Q: What does PBE give for rhombohedral ordered K0.5Na0.5Ta0.5Nb0.5O3 in R3m, no. 160 (remark: doubtful: the cell and its end members may not have kept one structure)?
A: The energy of mixing from K2TaNbO6 and Na2TaNbO6 in the R3m structure is 2.946 meV/atom.